First-principles data

compound  case  functional  remark  result
bare W(110) surface  reaction MoO2Cl2 → MoO2Cl2* (between the inhibitors) at a full inhibitor layer of pyridine (bound by pyridine → C5H4N* + ½ H2; 4.7 per nm²), less one molecule per cell,, 10 Pa gas pressure, 1.48 nm² cell  transition-state theory on r2SCAN+rVV10  not checked against measurements; from a constrained structure, not a true saddle; the inhibitors move aside, over an unknown barrier; the top may be a constrained point on the way into the layer; with estimated vibrations  log10 A (s⁻¹), reaction from the adsorbed state, 400 °C 13.6; log10[k(400 °C)/s⁻¹] for the adsorbed precursor state reacting 2.8
SiO<sub>2</sub>(101) (α-cristobalite, OCH<sub>3</sub> coverage 4.9 nm⁻²)  reaction aniline → NHPh* + H* (by N-H scission, opening one of the surface's Si-O bonds), 10 Pa gas pressure, 1.63 nm² cell  transition-state theory on r2SCAN+rVV10  this method missed its lab check on sticking probabilities; with estimated vibrations  log10 A (s⁻¹), reaction from the adsorbed state, 250 °C 10.5; log10[k(250 °C)/s⁻¹] for the adsorbed precursor state reacting -10.0
amorphous Si<sub>3</sub>N<sub>4</sub>, surface groups: 4.3 NH<sub>2</sub>/nm² + 4.3 NH/nm²  reaction Mo(CO)6 → Mo(CO)5* + CO at a full inhibitor layer of acetic acid (bound by AcOH + NH2* → C2H3O2* + NH3; 4.3 per nm²), less one molecule per cell,, 10 Pa gas pressure, 1.16 nm² cell  transition-state theory on r2SCAN+rVV10  not checked against measurements; its edge-sharing tetrahedra may be unusually reactive; one patch of a glass that a learned potential made; the slab has a lower form; with estimated vibrations  log10 A (s⁻¹), reaction from the adsorbed state, 250 °C 12.0; log10[k(250 °C)/s⁻¹] for the adsorbed precursor state reacting 0.8
bare Ru(0001)  reaction RuCpEt(CO)2 → Ru(C5H5)Et(CO)* + CO* (RuCpEt(CO)2 = dicarbonyl(cyclopentadienyl)(ethyl)ruthenium) at a full inhibitor layer of butanethiol (bound by BuSH → C4H9S* + ½ H2; 5.7 per nm²), less one molecule per cell,, 1.57 nm² cell, gas at 10 Pa  transition-state theory on r2SCAN+rVV10  not checked against measurements; from a constrained structure, not a true saddle; the inhibitors move aside, over an unknown barrier; the top may be a constrained point on the way into the layer; with estimated vibrations  log10 A (s⁻¹), reaction from the adsorbed state, 250 °C 11.4; log10[k(250 °C)/s⁻¹] for the adsorbed precursor state reacting -0.4
bare Mo(110)  reaction Mo(NtBu)2(NMe2)2 → Mo(NtBu)(NMe2)2* + NtBu* (Mo(NtBu)2(NMe2)2 = bis(tert-butylimido)bis(dimethylamido)molybdenum) at a full inhibitor layer of ethanol (bound by EtOH → C2H5O* + ½ H2; 5.9 per nm²), 1.54 nm² cell, gas at 10 Pa  transition-state theory on r2SCAN+rVV10  not checked against measurements; a structure isn't fully relaxed; from a constrained structure, not a true saddle; the inhibitors move aside, over an unknown barrier; with estimated vibrations  log10 A (s⁻¹), reaction from the adsorbed state, 250 °C 9.5; log10[k(250 °C)/s⁻¹] for the adsorbed precursor state reacting -35.5
bare Cu(111)  reaction nPrCOOH → C4H7O2* + H* (by C-H scission; nPrCOOH = butanoic acid), 0.88 nm² cell, gas at 10 Pa  transition-state theory on r2SCAN+rVV10  this method missed its lab check on sticking probabilities; with estimated vibrations  log10 A (s⁻¹), reaction from the adsorbed state, 250 °C 12.8; log10[k(250 °C)/s⁻¹] for the adsorbed precursor state reacting 2.0
amorphous Al<sub>2</sub>O<sub>3</sub> with 7.2 OH/nm²  reaction O-H* + MoO2Br2 → O-MoO2Br* + HBr at a full inhibitor layer of (dimethylamino)trimethylsilane (bound by SiMe3(NMe2) + H* → SiC3H9* + C2H7N; 2.7 per nm²), 10 Pa gas pressure, 1.11 nm² cell  transition-state theory on r2SCAN+rVV10  not checked against measurements; one patch of a glass that a learned potential made; the slab has a lower form; with estimated vibrations  log10 A (s⁻¹), reaction from the adsorbed state, 400 °C 13.2
bare (100) face of TiN  reaction [C6H6N]* + Ru(dmbd)(CO)3 → [C6H6N]Ru(dmbd)(CO)2* + CO (Ru(dmbd)(CO)3 = tricarbonyl(2,3-dimethylbutadiene)ruthenium) at a full inhibitor layer of aniline (bound by aniline → C6H6N* + ½ H2; 4.5 per nm²), 10 Pa gas pressure, 1.78 nm² cell  transition-state theory on r2SCAN+rVV10  not checked against measurements; from a constrained structure, not a true saddle; its electronic state is in doubt; with estimated vibrations  log10 A (s⁻¹), reaction from the adsorbed state, 250 °C 11.1; log10[k(250 °C)/s⁻¹] for the adsorbed precursor state reacting -34.3